At the HSE06 level, interstitial Ir in β-Si3N4 (P63/m) (charge +1, spin 1, about S6 symmetry, nucleus: Si with 4 N at 1.72 to 1.76 Å, 3.47 Å from the atom with the most spin, mean of 6 alike) (remark: the isotropic part lacks core polarization) shows a smallest-magnitude principal value of the ²⁹Si hyperfine tensor of 1.22 MHz, a ²⁹Si hyperfine parameter A_2 (principal values ordered by magnitude) of 1.98 MHz and a largest-magnitude principal value of the ²⁹Si hyperfine tensor of 2.29 MHz. According to HSE06, a defect pair of a B-on-Si substitution and a Hf-on-Si substitution in low quartz (silica) (charge 0, spin 1/2, about C1 symmetry, nucleus: Si with 4 O at 1.60 to 1.61 Å, 4.26 Å from the atom with the most spin) (remark: the isotropic part lacks core polarization) has a smallest-magnitude principal value of the ²⁹Si hyperfine tensor of -1.02 MHz, a ²⁹Si hyperfine parameter A_2 (principal values ordered by magnitude) of -1.32 MHz and a largest-magnitude principal value of the ²⁹Si hyperfine tensor of -1.86 MHz. According to HSE06, Be on C's site in 4H-SiC (P63mc) (4H polytype, charge +3, spin 1/2, on the quasi-cubic site of C, about C1 symmetry, nucleus: Si with 3 C at 1.82 to 1.89 Å and 1 Be at 2.24 Å, 3.4 Å from the atom with the most spin) (remark: the isotropic part lacks core polarization) has a smallest-magnitude principal value of the ²⁹Si hyperfine tensor of -78.5 MHz, a ²⁹Si hyperfine parameter A_2 (principal values ordered by magnitude) of -80.4 MHz and a largest-magnitude principal value of the ²⁹Si hyperfine tensor of -156 MHz. At the HSE06 level, a defect pair of a substitutional Pt impurity and a substitutional Sn impurity in c-silicon (charge -1, spin 1/2, about C1 symmetry, nucleus: Si with 4 Si at 2.35 to 2.37 Å, 3.86 Å from the atom with the most spin) (remark: sensitive to the k-mesh; rough, as it's sensitive to the k-mesh; the isotropic part lacks core polarization) shows a smallest-magnitude principal value of the ²⁹Si hyperfine tensor of -22.4 MHz, a ²⁹Si hyperfine parameter A_2 (principal values ordered by magnitude) of -24.1 MHz and a largest-magnitude principal value of the ²⁹Si hyperfine tensor of -32.8 MHz.